Simulation summary

Co₂CaP₂, film with its surfaces parallel to the (100) planes, slab thickness of about 8 Å, indexed in the ordered cell, Ca atoms nearest the surface replaced with Ba by HSE06 => computed VBM–CBM gap 0.00 eV
CdMgSSe (P4/mmm) by HSE06 => computed VBM–CBM gap 0.54 eV
TaPt (P4/mmm), (101) surface, 13.8 Å film by HSE12s => computed VBM–CBM gap 0.00 eV [expt.: bulk TaPt (phase not stated): band gap = 0 eV (a metal, no gap)]
Li₂BrI (I4̄2d) by HSEsol => computed VBM–CBM gap 5.30 eV
Al₂ZrHf₃ (P3̄m1) by HSE06 => computed VBM–CBM gap 0.00 eV
Bi₅SbSe₂Te₇ (Cm), 2D slab, thickness of 2 layers by HISS => computed VBM–CBM gap 1.03 eV
AlGa₂Te₃ (C2/m) by r²SCANh => computed VBM–CBM gap 2.01 eV
TiSi (C2/c) by HSE06 => computed VBM–CBM gap 0.00 eV [expt.: TiSi (Pnma): band gap = 0 eV (metallic, no gap)]
EuLiO₂ (Pnma), (100) facet, 5.6 Å slab by HSE06 (remark: doubtful) => computed VBM–CBM gap 3.53 eV
WMoCu₄Se₈ (I4̄m2) by DD-RSH-CAM => computed VBM–CBM gap 1.72 eV
Ni₂YGe, film with its surfaces parallel to the (101̄0) planes, slab thickness of about 10 Å, indexed in the ordered cell, Ni atoms nearest the surface replaced with Au by HSE06 => computed VBM–CBM gap 0.00 eV
SnNi₈As₂ (P1̄), (100) facet, 12.3 Å slab by HSE06 => computed VBM–CBM gap 0.00 eV
WYN₃ (C2/c) by TM => computed VBM–CBM gap 2.45 eV
AgYMg₂ (F4̄3m), (110) facet, 12.4 Å slab by HSE06 => computed VBM–CBM gap 0.00 eV
InGa3V4O16 (C2) by PBEsol => computed VBM–CBM gap 1.57 eV
AgPd₂Hf (P4/mmm), (110) facet, 12.0 Å slab by HSE12s => computed VBM–CBM gap 0.00 eV
TaGe2 (P6222), (0001) surface, 11.2 Å film by PBEsol => computed VBM–CBM gap 0.00 eV [expt.: bulk TaGe2 (C40, P6222): band gap = 0 eV (a metal, no gap)]
RuMnNbTi (F4̄3m), (110) facet, 8.6 Å slab by LDA => computed VBM–CBM gap 0.00 eV
Al₄PtRh₃ (P4/mmm), (110) facet, 4.1 Å slab by HSE06 => computed VBM–CBM gap 0.00 eV
Li4SO3H4 (Pm) by revM06 => computed VBM–CBM gap 6.57 eV
Ge₂Si₃ (C2/c), (110) facet, 9.3 Å film with H-terminated surfaces by HSE06 => computed VBM–CBM gap 1.97 eV
BiSn₂AuNi₃ (P1) by r²SCAN+rVV10 => computed VBM–CBM gap 0.00 eV
SnCd₂O₄ (C2/m) by mBEEF => computed VBM–CBM gap 1.09 eV
BiSnSe₃ (P2₁/m), (010) facet, 8.1 Å slab by PBEsol => computed VBM–CBM gap 0.60 eV